Ba2OTe [P4/nmm], Br_{O} center, on 1 of 8 sublattice sites
functional: GGA-PBEsol
remark: doubtful
net spin moment of the cell: 0.181 μB
largest spin moment on one atom: 0.003 μB

Ni12P5 [P-1], neutral Ni_{P} center (10-fold site), 34 atoms per supercell
functional: GGA-PBEsol
density of states within about 0.4 eV of the Fermi level: 0.663 states/eV per atom

SnRh4Sc5 [P4/mmm], neutral Sn_{Rh} center (site 2 of 2), 40-atom cell, μi = μi(pure element)
functional: GGA-PBEsol
formation energy: 1.45 eV

La2Zr2GeO9 [C2/m]
functional: HSE
lattice constant a: 17.59 Å
lattice constant b: 6.144 Å
lattice constant c: 7.845 Å
β of the conventional cell: 111.0 °

Al2Ga2P3As [Pm], neutral Ga_{Al} center (next to 2 As and 2 P), 32-atom cell, μi = μi(pure element)
functional: r²SCAN+D3(BJ)-ATM
formation energy: 0.37 eV

NaPdTl2F6 [I4/mmm]
functional: PET-MAD-S 1.6 (machine-learned potential)
lowest optical phonon at the zone centre (negative if imaginary): 30.63 cm⁻¹

1T-TaS2, I_{S} center, x_I = 25%
functional: DFT-LDA
density of states within about 0.4 eV of the Fermi level: 0.485 states/eV per atom

PdNiLa4N4 [Cmmm]
functional: N12
density of states within about 0.4 eV of the Fermi level: 0.317 states/eV per atom
energy of mixing from La2NiN2 and La2PdN2 in the I4/mmm structure: 10.61 meV/atom

Zn4AuAgZr2 [Amm2]
functional: r²SCAN+rVV10+SOC
density of states within about 0.4 eV of the Fermi level: 0.456 states/eV per atom

ordered Zn0.5Hg0.5Se [Cm]
functional: PBEsol+D3
formation energy: -0.39 eV/atom

Rh3Mn2Sb (10-10) [P-3m1], 15.0 Å thick film
functional: GGA-PBEsol
magnetic moment: 1.49 μB/atom

L10 AuCu [P4/mmm], Ag substituting for Au, 12.5% Ag
functional: HSE
density of states within about 0.4 eV of the Fermi level: 0.224 states/eV per atom